Calculated properties

ordered CoGe0.25Si0.75 (R3), +1% biaxial strain in the (0001) plane, other dimensions held | r2SCAN | strain energy Es 3.458 meV/atom | mean biaxial stress (tension positive) 5.045 GPa
ordered W0.5Mo0.5S2, 2D slab, +3% uniaxial strain in its plane, at right angles to a shortest lattice vector | PET-OMat-S (machine-learned potential) | strain energy Es 9.324 meV/atom | uniaxial stress as force per unit width (positive for tension) 3.384 N/m